First-principles data

[r2SCAN+rVV10] fluorinated α-Al2O3(0001), with 10.2 F per nm², reaction Al* + 3 F* + PMe3(g) → Al vacancy + AlF3(PMe3)(g) at a top Al atom (originally bonded to 3 F and 3 O), in a rebuilt form of the surface, 1.37 nm² cell (remark: not checked against measurements; the starting site has a lower form; the surface has many rebuilt forms, and lower ones may exist): net reaction energy per atom removed = 3.05 eV
[r2SCAN+rVV10] am-HfO₂ with 6.7 F per nm² of surface, reaction Hf* + 4 F* + 2 Hacac(g) → Hf vacancy + HfF2(acac)2(g) + 2 HF(g) at a top Hf atom (originally bonded to 5 F and 1 O), 1.19 nm² cell (remark: this method missed its lab check on which materials etch; one patch of a glass that a learned potential made; the surface is metastable, as it has a lower form): net reaction energy per atom removed = 3.74 eV
[r2SCAN+rVV10] (100) HfF₄, reaction Hf* + 4 F* + 2 PMe3(g) → Hf vacancy + HfF4(PMe3)2(g) at a top Hf atom (originally bonded to 6 F), 1.52 nm² cell (remark: not checked against measurements): net reaction energy per atom removed = 1.87 eV
[ωB97M-V//r2SCAN+rVV10] crystalline MnO in R-3m, etch reaction MnO(s) + 2 Hacac(g) → Mn(acac)2(g) + H2O(g) (remark: only r2SCAN+rVV10 has a lab check's verdict): net reaction energy per atom removed = 0.37 eV
[RPBE//r2SCAN+rVV10] crystalline CuCl₂ in C2/m, etch reaction CuCl2(s) + HI(g) → CuClI(g) + HCl(g) (remark: only r2SCAN+rVV10 has a lab check's verdict): net reaction energy per atom removed = 0.08 eV
[rev-vdW-DF2//r2SCAN+rVV10] bulk NiCl2 in R-3m, etch reaction NiCl2(s) + 2 THF(g) → NiCl2(THF)2(g) (remark: only r2SCAN+rVV10 has a lab check's verdict): net reaction energy per atom removed = 0.66 eV
[rev-vdW-DF2//r2SCAN+rVV10] crystalline GaF₃ in R-3c, etch reaction GaF3(s) + C2H6(g) → GaF2(C2H5)(g) + HF(g) (remark: only r2SCAN+rVV10 has a lab check's verdict): net reaction energy per atom removed = 2.71 eV
[RPBE//r2SCAN+rVV10] (0001) LaF₃, reaction La* + 3 F* + 3 SiBr4(g) → La vacancy + LaBr3(g) + 3 SiFBr3(g) at a top La atom (originally bonded to 9 F), 1.33 nm² cell (remark: r2SCAN+rVV10 missed its lab check on which materials etch): net reaction energy per atom removed = 1.87 eV